Calculated properties

Within r2SCAN+rVV10, a slab model of the monoclinic ZrO$_2$ (001) surface (P21/c, free-standing, 6 cation layers) (2 × 1 lateral supercell, no passivation, Al_Zr ×1 and F_O ×1 per 54 Å² cell, dopants in the second cation plane) (remark: not checked against measurements) is found to have a solution energy (taking up corundum and HF and giving off monoclinic ZrO2 and H2O) of -0.396 eV per Al and a change on doping in the vacuum-level step (face near the dopants minus far face) of -0.04 eV.